Relaxed structures from a DFT study of a recoiling Al atom in AlSb (F-43m); bonded to 4 Sb, 144-atom cell at 0 K, 38° from pointing at a bonded neighbour, on a line that passes 0.2 Å from the Al atom 4.4 Å ahead

They can include metastable forms, forms that only their symmetry keeps from distorting, and reference structures, such as a clean host or a free molecule. Many lattices were held, and may come from another functional. Learned potentials proposed many of the starting structures, and made any amorphous part.

A supercell after a recoil (72 Al and 72 Sb atoms), relaxed in r2SCAN:
144
Lattice="12.3627 -9.272 -9.272 12.3627 -9.272 9.272 -12.3627 -9.272 9.272" pbc="T T T"
Sb 10.861 -10.774 -7.736
Al 9.305 -9.239 -6.185
Sb 13.885 -10.715 -4.7
Sb 10.836 -13.865 -4.64
Sb 7.758 -10.778 -4.638
Al 6.22 -15.412 -3.099
Al 9.303 -12.312 -3.088
Al 6.216 -9.232 -3.09
Al 18.622 -15.426 -3.047
Sb 15.613 -12.194 -2.956
Sb 4.663 -16.951 -1.558
Sb 7.764 -13.864 -1.552
Sb 7.765 -7.684 -1.551
Sb 4.674 -4.6 -1.555
Sb 10.853 -16.971 -1.546
Sb 17.038 -16.973 -1.548
Sb 13.877 -13.939 -1.486
Sb 4.679 -10.772 -1.541
Sb 10.856 -10.776 -1.542
Al 0.054 -18.514 -0.013
Al 6.221 -18.486 -0.014
Al 12.412 -18.514 -0.009
Al 18.59 -18.511 0.006
Al 3.124 -15.406 -0.008
Al 9.306 -15.413 -0.01
Al 15.54 -15.43 0.043
Al 0.031 -12.319 -0.003
Al 6.222 -12.316 -0.004
Al 12.39 -12.28 0.048
Al 3.122 -9.229 -0.008
Al 9.312 -9.219 0.001
Al 0.025 -6.149 -0.01
Al 6.217 -6.141 -0.006
Al 3.138 -3.044 -0.013
Sb 10.869 -20.051 1.534
Sb 17.043 -20.054 1.543
Sb 4.68 -20.042 1.534
Sb 1.578 -16.957 1.544
Sb 7.767 -16.953 1.541
Sb 13.94 -16.964 1.547
Sb 20.129 -16.959 1.547
Sb -1.508 -13.869 1.547
Sb 4.675 -13.86 1.53
Sb 10.851 -13.879 1.546
Sb 1.586 -10.778 1.538
Sb 7.774 -10.775 1.537
Sb -1.514 -7.697 1.536
Sb 4.68 -7.696 1.544
Sb 1.586 -4.598 1.525
Sb 17.065 -13.866 1.562
Sb 13.948 -10.744 1.563
Al 12.402 -21.598 3.09
Al 18.582 -21.604 3.09
Al 6.257 -21.549 3.074
Al 3.181 -18.456 3.078
Al 9.321 -18.508 3.072
Al 15.494 -18.512 3.09
Al 0.037 -15.407 3.092
Al 6.218 -15.397 3.075
Al 12.401 -15.417 3.098
Al 18.578 -15.425 3.101
Al -3.058 -12.316 3.084
Al 3.125 -12.327 3.084
Al 9.309 -12.32 3.092
Al 15.487 -12.324 3.079
Al 0.024 -9.247 3.077
Al 6.222 -9.246 3.09
Al -3.062 -6.155 3.079
Al 3.092 -6.171 3.063
Al 0.016 -3.086 3.061
Sb 10.856 -23.139 4.639
Sb 17.031 -23.136 4.64
Sb 7.785 -20.025 4.63
Sb 13.939 -20.047 4.636
Sb -1.513 -16.961 4.629
Sb 10.849 -16.961 4.632
Sb 17.031 -16.966 4.641
Sb 4.707 -16.934 4.635
Sb -4.599 -13.867 4.632
Sb 1.584 -13.867 4.637
Sb 7.764 -13.864 4.63
Sb 13.944 -13.864 4.633
Sb -1.508 -10.786 4.638
Sb 4.677 -10.79 4.633
Sb 10.844 -10.775 4.642
Sb -4.608 -7.695 4.626
Sb 1.577 -7.708 4.629
Sb 7.761 -7.691 4.63
Sb 4.726 -4.658 4.571
Al 0.006 -6.173 6.139
Al 12.406 -24.686 6.18
Al 9.301 -21.598 6.176
Al 15.494 -21.585 6.182
Al 6.165 -18.562 6.197
Al 0.025 -18.458 6.228
Al 12.388 -18.509 6.18
Al -3.053 -15.404 6.18
Al 3.127 -15.42 6.176
Al 9.301 -15.416 6.182
Al 15.483 -15.414 6.176
Al -6.145 -12.32 6.173
Al 0.041 -12.321 6.181
Al 6.22 -12.33 6.189
Al 12.398 -12.322 6.179
Al -3.06 -9.236 6.168
Al 3.133 -9.247 6.178
Al 9.305 -9.235 6.19
Sb 10.868 -26.242 7.725
Sb 7.785 -23.142 7.75
Sb 13.943 -23.129 7.723
Sb 10.846 -20.051 7.726
Sb 7.752 -16.968 7.696
Sb 13.937 -16.958 7.719
Sb -1.514 -13.853 7.726
Sb 4.678 -13.882 7.726
Sb 10.852 -13.867 7.719
Sb -4.603 -10.773 7.723
Sb 1.595 -10.788 7.728
Sb 7.769 -10.784 7.734
Sb 13.958 -10.781 7.712
Sb 1.584 -16.935 7.752
Al 4.812 -19.909 7.862
Al 6.165 -21.572 9.211
Al 3.152 -18.554 9.215
Al 9.324 -24.698 9.269
Al 9.284 -18.506 9.261
Al 0.029 -15.394 9.271
Al 6.218 -15.443 9.269
Al -3.057 -12.311 9.27
Al 3.14 -12.334 9.272
Al 9.31 -12.335 9.275
Sb 7.762 -20.074 10.798
Sb -1.509 -16.951 10.82
Sb 4.654 -16.969 10.811
Sb -4.599 -13.873 10.815
Sb 1.587 -13.864 10.822
Sb 7.759 -13.879 10.813
Al 6.222 -18.513 12.329
Al 0.024 -18.503 12.373
Al -3.05 -15.411 12.367
Al 3.137 -15.418 12.359
Sb 4.68 -20.051 13.891
Sb 1.582 -16.958 13.904
Al 3.135 -18.506 15.433

A supercell after a recoil (72 Al and 72 Sb atoms), relaxed in r2SCAN:
144
Lattice="12.3627 -9.272 -9.272 12.3627 -9.272 9.272 -12.3627 -9.272 9.272" pbc="T T T"
Sb 10.871 -10.764 -7.728
Al 12.436 -12.276 -6.166
Al 9.326 -9.216 -6.186
Sb 10.85 -13.842 -4.644
Sb 17.048 -13.825 -4.622
Sb 7.778 -10.761 -4.637
Sb 13.995 -10.751 -4.629
Al 12.514 -15.29 -3.167
Al 6.219 -15.392 -3.103
Al 18.603 -15.369 -3.089
Al 9.332 -12.287 -3.08
Al 6.233 -9.218 -3.092
Al 15.583 -12.223 -3.021
Sb 4.666 -16.923 -1.554
Sb 7.76 -13.842 -1.557
Sb 10.88 -16.935 -1.539
Sb 17.066 -16.935 -1.539
Sb 13.986 -13.825 -1.529
Sb 4.684 -10.755 -1.544
Sb 10.884 -10.752 -1.546
Sb 7.775 -7.676 -1.542
Sb 4.669 -4.589 -1.517
Al 0.042 -18.474 0.003
Al 6.127 -18.489 0.035
Al 12.517 -18.513 0.002
Al 18.602 -18.491 0.002
Al 3.108 -15.39 0.015
Al 15.522 -15.391 0.008
Al 9.289 -15.324 0.043
Al 0.021 -12.29 -0.014
Al 6.226 -12.294 0.012
Al 12.418 -12.294 0.01
Al 3.128 -9.206 -0.003
Al 9.328 -9.223 -0.002
Al 0.035 -6.111 0.005
Al 6.233 -6.14 0.01
Al 3.138 -3.012 0.029
Al 9.276 -18.453 0.078
Sb 17.057 -20.041 1.544
Sb 20.144 -16.939 1.544
Sb -1.502 -13.849 1.543
Sb 4.672 -13.844 1.539
Sb 17.063 -13.835 1.541
Sb 1.589 -10.762 1.535
Sb 7.78 -10.757 1.547
Sb 13.974 -10.746 1.536
Sb -1.504 -7.676 1.532
Sb 10.898 -20.072 1.553
Sb 4.67 -20.042 1.618
Sb 1.589 -16.948 1.556
Sb 7.717 -16.909 1.647
Sb 13.965 -16.924 1.571
Sb 10.877 -13.838 1.577
Sb 4.67 -7.669 1.556
Sb 1.588 -4.575 1.554
Al 18.604 -21.59 3.089
Al 15.518 -18.498 3.089
Al 0.047 -15.386 3.085
Al 12.39 -15.414 3.129
Al 18.581 -15.399 3.077
Al -3.063 -12.287 3.05
Al 3.12 -12.3 3.097
Al 9.29 -12.313 3.118
Al 15.486 -12.32 3.077
Al 0.045 -9.203 3.067
Al 6.229 -9.213 3.093
Al -3.039 -6.125 3.066
Al 3.155 -6.092 3.105
Al 12.494 -21.688 3.191
Al 6.302 -21.517 3.182
Al 3.189 -18.381 3.168
Al 9.256 -18.588 3.264
Al 5.975 -15.341 3.323
Sb 17.033 -23.123 4.628
Sb -1.485 -16.952 4.63
Sb 17.049 -16.941 4.64
Sb -4.57 -13.86 4.624
Sb 1.608 -13.873 4.642
Sb 13.946 -13.85 4.644
Sb -1.48 -10.78 4.615
Sb 4.695 -10.77 4.636
Sb 10.859 -10.767 4.645
Sb -4.613 -7.665 4.61
Sb 1.606 -7.686 4.63
Sb 7.771 -7.672 4.64
Sb 10.827 -23.131 4.659
Sb 13.953 -20.007 4.651
Sb 10.831 -16.938 4.665
Sb 7.773 -13.879 4.664
Sb 7.594 -19.888 4.823
Sb 4.847 -17.151 4.846
Al 9.25 -21.509 6.122
Al 3.211 -15.471 6.1
Al -6.236 -12.395 6.089
Al -3.05 -9.224 6.099
Al 12.413 -24.673 6.178
Al 15.498 -21.58 6.187
Al 0.084 -18.483 6.178
Al 12.37 -18.494 6.206
Al -3.039 -15.424 6.172
Al 15.487 -15.404 6.181
Al 0.069 -12.32 6.162
Al 6.22 -12.325 6.205
Al 12.393 -12.317 6.199
Al 3.174 -9.207 6.181
Al 9.313 -9.218 6.186
Al 9.217 -15.489 6.289
Sb 4.854 -19.884 7.572
Sb 7.594 -17.128 7.583
Sb 10.855 -26.206 7.724
Sb 7.771 -23.092 7.724
Sb 13.944 -23.116 7.724
Sb 10.821 -20.028 7.734
Sb 1.642 -16.957 7.716
Sb 13.938 -16.937 7.727
Sb -1.467 -13.883 7.699
Sb 4.687 -13.901 7.723
Sb 10.84 -13.875 7.714
Sb -4.61 -10.795 7.716
Sb 1.634 -10.788 7.704
Sb 7.779 -10.771 7.736
Sb 13.948 -10.766 7.74
Al 6.155 -21.517 9.2
Al 3.22 -18.571 9.198
Al 9.25 -18.399 9.207
Al 6.317 -15.469 9.201
Al 9.304 -24.646 9.256
Al 0.078 -15.442 9.252
Al -3.033 -12.425 9.273
Al 3.179 -12.336 9.262
Al 9.327 -12.32 9.281
Sb 7.777 -20.033 10.768
Sb -1.486 -16.954 10.812
Sb 4.693 -16.949 10.772
Sb 1.608 -13.872 10.799
Sb 7.763 -13.863 10.807
Sb -4.62 -13.86 10.854
Al 6.229 -18.502 12.306
Al 3.162 -15.437 12.348
Al 0.049 -18.51 12.361
Al -3.035 -15.419 12.355
Sb 4.665 -20.008 13.889
Sb 1.59 -16.951 13.903
Al 3.116 -18.496 15.463
